First-principles data

[r2SCAN + T-matrix and Boltzmann transport] 3C-SiC, gallium replacing carbon (Ga_C), charge state -1, free-carrier scattering neglected, defect concentration 1 × 10²⁰ cm⁻³ (remark: this method missed its lab check on dopants that give free carriers; the defect's scattering is probably a little low; may not be converged in the phonon mesh): lattice thermal conductivity at 300 K (with only the defect's force-constant change) = 304 W/(m K)